According to HSE06 hybrid DFT, tetragonal InNiZrLi (space group P4_222, tetragonal) (remark: doubtful: it includes the strain energy of another functional's geometry) has an energy relative to the F-43m order of 266.1 meV/atom. At the RPA@r²SCAN level, tetragonal CuRuTaMg (space group P4/nmm, tetragonal) shows an energy relative to the F-43m order of -117.4 meV/atom. According to HSE06+SOC, tetragonal MnNaKH6 (space group P4/nmm, tetragonal) (remark: doubtful: it includes the strain energy of another functional's geometry) has an energy relative to the F-43m order of -9.369 meV/atom. According to rev-vdW-DF2, cubic RhRuZrMg (space group P-43m, cubic) (remark: doubtful: it includes the strain energy of another functional's geometry) has an energy relative to the F-43m order of 3.662 meV/atom. At the SCAN level, cubic AlIrNbLi (space group P-43m, cubic) (remark: doubtful: it includes the strain energy of another functional's geometry) shows an energy relative to the F-43m order of 371.8 meV/atom. According to MACE-MPA-0 (machine-learned potential), tetragonal ZnAuAs (space group P4/nmm, tetragonal) has an energy relative to the F-43m order of 34.47 meV/atom. According to SevenNet-l3i5 (machine-learned potential), tetragonal AlNiCoNb (space group P4_2/mmc, tetragonal) has an energy relative to the F-43m order of -6.781 meV/atom. According to HSE06 hybrid DFT, HfFeRhIn (space group P-42m) (remark: doubtful: it includes the strain energy of another functional's geometry) has an energy relative to the F-43m order of 19.15 meV/atom. According to HISS, TaIrGe (space group P-42m) (remark: doubtful: it includes the strain energy of another functional's geometry) has an energy relative to the F-43m order of 274.6 meV/atom. At the PET-OMAD-S (machine-learned potential) level, LiTiPtGa (space group P42/mmc) shows an energy relative to the F-43m order of 169.7 meV/atom. According to r²SCAN+SOC, tetragonal ZnPtHfMg (space group P4_2/mmc, tetragonal) (remark: doubtful: it includes the strain energy of another functional's geometry) has an energy relative to the F-43m order of 38.03 meV/atom. At the N12-SX level, tetragonal HgBaKSb (space group P4_2/mmc, tetragonal) (remark: doubtful: it includes the strain energy of another functional's geometry) shows an energy relative to the F-43m order of 14.32 meV/atom. At the DFT (PBEsol) level, cubic HgSrBaGe (space group P-43m, cubic) (remark: doubtful) shows an energy relative to the F-43m order of 57.64 meV/atom. At the HSE06 hybrid DFT level, tetragonal AlAgPdHf (space group P-42m, tetragonal) (remark: doubtful: it includes the strain energy of another functional's geometry) shows an energy relative to the F-43m order of 4.041 meV/atom. At the PET-OMat-S (machine-learned potential) level, cubic CaHF (space group P-43m, cubic) shows an energy relative to the F-43m order of -12.40 meV/atom. According to DFT (PBEsol), cubic ZnCuScMg (space group P-43m, cubic) (remark: doubtful) has an energy relative to the F-43m order of 52.55 meV/atom.